Calculated properties

MgZnO2 (Pmc2₁) with 6.25% Ge substitution for Mg (1.3×10²¹ cm⁻³), ordered alloy, periodic array of neutral dopants, at the undoped r2SCAN lattice, no spin-orbit coupling / LAK on r²SCAN geometries (remark: not checked against measurements; the valence band edge is ill-defined) / calculated mean energy of the lowest impurity band in the gap (above the valence band edge) 0.14 eV / calculated bottom of the lowest impurity band in the gap (above the valence band edge) 0.05 eV / calculated top of the lowest impurity band in the gap (above the valence band edge) 0.23 eV / filling of the lowest impurity band in the gap 100 % / share on Ge of the lowest impurity band in the gap 0.0 % / share on Ge's neighbors of the lowest impurity band in the gap 21 %
P63mc 4H-SiC with 6.25% Tl occupancy of the C sublattice (3.0×10²¹ cm⁻³), periodic array of neutral dopants, site beside 4 Si (hexagonal), at the undoped r2SCAN lattice, site symmetry 3m, no spin-orbit coupling / LAK on r²SCAN geometries (remark: not checked against measurements; the structure may be peculiar to so small a cell; another form is close in energy, and other methods may prefer it) / calculated mean energy of the lowest impurity band in the gap (above the valence band edge) 0.34 eV / calculated bottom of the lowest impurity band in the gap (above the valence band edge) -0.06 eV / calculated top of the lowest impurity band in the gap (above the valence band edge) 0.65 eV / filling of the lowest impurity band in the gap 100 % / share on Tl of the lowest impurity band in the gap 16 % / share on Tl's neighbors of the lowest impurity band in the gap 30 %
Ia-3 In2O3 with 4.8×10²⁰ I atoms/cm³ occupying 1.04% of the O positions, periodic array of neutral dopants, at the undoped r2SCAN lattice, no spin-orbit coupling / TASK on r²SCAN geometries (remark: not checked against measurements) / calculated mean energy of the lowest impurity band in the gap (above the valence band edge) 0.07 eV / calculated bottom of the lowest impurity band in the gap (above the valence band edge) 0.06 eV / calculated top of the lowest impurity band in the gap (above the valence band edge) 0.090 eV / filling of the lowest impurity band in the gap 100 % / share on I of the lowest impurity band in the gap 16 % / share on I's neighbors of the lowest impurity band in the gap 3 %
GaN (P63mc) at a doping level of 2.7×10²¹ cm⁻³ (6.25% substitution of N by Bi), periodic array of neutral dopants, at the undoped r2SCAN lattice, no spin-orbit coupling / LAK on r²SCAN geometries (remark: not checked against measurements; the doped cell is a semimetal) / calculated mean energy of the lowest impurity band in the gap (above the valence band edge) 0.60 eV / calculated bottom of the lowest impurity band in the gap (above the valence band edge) 0.02 eV / calculated top of the lowest impurity band in the gap (above the valence band edge) 0.92 eV / filling of the lowest impurity band in the gap 100 % / share on Bi of the lowest impurity band in the gap 34 % / share on Bi's neighbors of the lowest impurity band in the gap 27 %